Task: estimate the PBEsol result for the Co2PtNi (100) surface in I4/mmm (t_film = 5.4 Å).
Answer: mean density of states in a window of roughly ±0.2 eV centred on EF 1.613 states/eV per atom, spin polarization ratio near the Fermi energy -76.79 % and largest atomic spin magnetic moment 1.995 μ_B

Task: estimate the HSE06 result for the Mg3Y3Ir2Au (10-10) surface in P-62m (t_film = 19.1 Å).
Answer: mean density of states in a window of roughly ±0.2 eV centred on EF 0.484 states/eV per atom

Q: What does GAM give for the Sc4AsSe4 (110) surface in I4/m (t_film = 6.0 Å)?
A: The mean density of states in a window of roughly ±0.2 eV centred on EF is 0.716 states/eV per atom.

Q: What does WC give for NbW3 in Fm-3m?
A: The mean density of states in a window of roughly ±0.2 eV centred on EF is 0.405 states/eV per atom and the mean magnitude of the group velocity on the Fermi surface is 7.933 10⁵ m/s.